Simulation summary

YNi₄In [F4̄3m], neutral indium vacancy, 24-atom supercell | PBEsol | density of states within about 0.4 eV of the Fermi level 0.835 states/eV per atom
Ca₂Ni₃ZnSi₄ [P4̄m2], neutral silicon vacancy (site 1 of 3), 30-atom supercell, elemental reference states | PBEsol | formation energy 2.3 eV